Calculated properties

[DFT (r2SCAN)] Mg3Ru3Ga2B (P31m), Si-for-Ga substitution (SiGa), 1 in 6: substitution energy E_sub = -0.3 eV
[DFT-PBEsol] Y2TaPt4Ge3 (C222), In-for-Ge substitution (InGe) (5-fold site), 1 in 9: substitution energy E_sub = 1.1 eV
[DFT (LDA)] Zr3TiSeTe7 (P3m1), Bi substituting for Te (site 6 of 7), 1 in 21 (remark: doubtful: it includes the strain energy of another functional's geometry): substitution energy E_sub = 1.3 eV
[DFT-PBEsol] V3Mo3B4 (C2), Nb-for-vanadium substitution (Nb_V) (6-fold site), 1 in 9: substitution energy E_sub = 0.2 eV
[DFT-PBEsol] rhombohedral BiFeO3 (R3c), Sr substituting for Bi, 1 in 8 (remark: doubtful: the cell isn't fully relaxed): substitution energy E_sub = -3.7 eV
[DFT (r2SCAN)] MgPb3Sn2Te6 (P-1), Sb-for-Te substitution (SbTe) (next to 3 Pb and 3 Sn), 1 in 18: substitution energy E_sub = 1.1 eV
[DFT-PBEsol] Zr2PtNiGe4 (Pm), Sb-for-Ge substitution (SbGe) (next to 2 Ni and 1 Pt), 1 in 16: substitution energy E_sub = 0.4 eV
[rev-vdW-DF2] Ge2Si (P1), C substituting for Ge (site 2 of 8), 1 in 16 (remark: doubtful: it includes the strain energy of another functional's geometry): substitution energy E_sub = 1.9 eV
[r²SCAN+D3(BJ)] Mg2Cu3P (P63/mmc), Au substituting for Mg, 1 in 12: substitution energy E_sub = 0.1 eV
[DFT (r2SCAN)] Ba2Bi2O2Se3 (C2/m), Sn-for-Bi substitution (SnBi), 1 in 6: substitution energy E_sub = 0.4 eV
[PET-OMat-S (machine-learned potential)] HfCoNiGa (F-43m), Hg-for-Ga substitution (HgGa), 1 in 8: substitution energy E_sub = 1.4 eV
[DFT (r2SCAN)] La3Rh2 (R-3), Hf-for-La substitution (HfLa) (4-fold site), 1 in 18: substitution energy E_sub = 0.6 eV